SrGe2O5 (space group P-1, No. 2) by rigid-ion Morse (force field) (remark: doubtful) → bulk modulus 137 GPa
NaC8 (space group Fddd, No. 70) by PET-OMAD-S (machine-learned potential) → bulk modulus 125 GPa
LuIn3 (space group Pm-3m) by PBE → bulk modulus 55 GPa
ScInGaN3 (space group C2/c, No. 15) by PBE → bulk modulus 181 GPa
Ca4Ag2PbBi (space group R-3m, No. 166) by PET-OMAD-S (machine-learned potential) → bulk modulus 40 GPa
In3PSb2 (space group Imm2) by r²SCAN+D3(BJ) → bulk modulus 52 GPa
Co3NiAl4 (space group R3) by PET-OMat-S (machine-learned potential) → bulk modulus 156 GPa
Cu3PBi (space group Pmm2, No. 25) by PET-OMat-S (machine-learned potential) → bulk modulus 65 GPa
anatase-type tin dioxide by PET-OMAD-S (machine-learned potential) → bulk modulus 151 GPa [lab value: SnO2 (cassiterite, P42/mnm): bulk modulus = 218 GPa (isothermal)]
CaZn2AsBi (space group P3m1, No. 156) by PET-OMAD-S (machine-learned potential) → bulk modulus 49 GPa
ordered KI0.5Br0.5 (space group P4/mmm, No. 123) by r²SCAN+D4 → bulk modulus 17 GPa
Si3Ge2Sn (space group P3m1, No. 156) by PET-MAD-S 1.6 (machine-learned potential) → bulk modulus 69 GPa
K2Sb2TiS6 (space group P-3, No. 147) by MACE-MPA-0 (machine-learned potential) → bulk modulus 31 GPa
rock-salt InP (space group Fm-3m) by PBEsol → bulk modulus 85 GPa [lab value: bulk modulus = 130 GPa (6-coordinate, high-pressure phase)]
Hf2Si2PBr (space group P4mm, No. 99), fixed Hf2Si2PCl cell by PET-OMAD-S (machine-learned potential) → bulk modulus 143 GPa
SnPbSi6 (space group R3m) by GFN1-xTB (tight binding) → bulk modulus 46 GPa